When O substituting for N at an undissociated basal screw dislocation in hexagonal AlN [P63mc] (Burgers vector 1/3⟨11-20⟩, line along ⟨11-20⟩, core structure: shuffle set, in the middle of a six-membered ring, one defect per 12.4 Å of line) is calculated with r2SCAN meta-GGA, the nearest-neighbour distance of O in the bulk, charge state +1 is 1.95 Å and the Löwdin charge of O in the bulk, charge state +1 is -0.77 e.